{"compound": "ScPdZn4", "space_group": "F-43m", "system": "neutral H interstitial, 24-atom cell", "method": "r2SCAN", "largest shift of a host atom [Å]": 0.284}
{"compound": "Y3PtAuAgIn3", "space_group": "#143", "system": "neutral Y self-interstitial (Y_i), 27-site supercell", "method": "r2SCAN", "largest shift of a host atom [Å]": 0.832}
{"compound": "Au2Ag", "space_group": "#141", "system": "neutral Au self-interstitial (Au_i), 24-site supercell", "method": "r2SCAN", "largest shift of a host atom [Å]": 1.092}
{"compound": "MgTi5Ni6", "space_group": "#12", "system": "neutral Ti vacancy defect (VTi) (site 1 of 3), 24-site supercell", "method": "r2SCAN", "largest shift of a host atom [Å]": 1.156}
{"compound": "ZnNbF6", "space_group": "#149", "system": "neutral O interstitial defect (O_i), 24-site supercell", "method": "r2SCAN", "largest shift of a host atom [Å]": 2.137}
{"compound": "Cs4O5At", "space_group": "I4", "system": "neutral O interstitial, 30-atom cell", "method": "r2SCAN", "largest shift of a host atom [Å]": 0.388}
{"compound": "Nb3V4Sn2", "space_group": "#164", "system": "neutral antisite Nb on the vanadium sublattice (Nb_V) (next to 1 V), 36-site supercell", "method": "r2SCAN", "remark": "doubtful: the cells may be in different spin or electronic states, so their differences needn't come from the stated change", "largest shift of a host atom [Å]": 0.105}
{"compound": "SnSi3C2Ge2", "space_group": "#42", "system": "neutral Li interstitial defect (Li_i), 32-site supercell", "method": "r2SCAN", "largest shift of a host atom [Å]": 0.656}
{"compound": "ordered ZnSe0.6Te0.4", "space_group": "#160", "system": "neutral Te self-interstitial (Te_i), 40-site supercell", "method": "r2SCAN", "largest shift of a host atom [Å]": 1.358}
{"compound": "NaSrCuF6", "space_group": "#149", "system": "neutral F vacancy defect (VF), 27-site supercell", "method": "r2SCAN", "largest shift of a host atom [Å]": 0.758}
{"compound": "K2Mo3As3", "space_group": "P-6m2", "system": "neutral Mo interstitial, 32-atom cell", "method": "r2SCAN", "largest shift of a host atom [Å]": 0.532}
{"compound": "TiMo6Al", "space_group": "#12", "system": "neutral C interstitial defect (C_i), 24-site supercell", "method": "r2SCAN", "largest shift of a host atom [Å]": 0.373}
{"compound": "NbCo4Au", "space_group": "F-43m", "system": "neutral H interstitial, 24-atom cell", "method": "r2SCAN", "largest shift of a host atom [Å]": 0.097}
{"compound": "Ba2CuN2", "space_group": "#139", "system": "neutral B interstitial defect (B_i), 25-site supercell", "method": "r2SCAN", "largest shift of a host atom [Å]": 2.124}
{"compound": "BaPbZr2O6", "space_group": "#8", "system": "neutral H interstitial defect (H_i), 30-site supercell", "method": "r2SCAN", "largest shift of a host atom [Å]": 0.932}
{"compound": "TlGeVCl6", "space_group": "#149", "system": "neutral O interstitial defect (O_i), 27-site supercell", "method": "r2SCAN", "largest shift of a host atom [Å]": 1.724}